Task: estimate the DFT (PBEsol) result for Li3Cu (space group Pm-3m, cubic).
Answer: ΔH_mix from the Fm-3m end members Li and Cu 66.96 meV/atom, Voigt-Reuss-Hill Poisson ratio ν_VRH 0.308, longitudinal wave velocity of the polycrystalline aggregate 4.326 km s⁻¹, transverse elastic wave velocity in the polycrystal 2.280 km s⁻¹ and Debye temperature (elastic) 309.6 K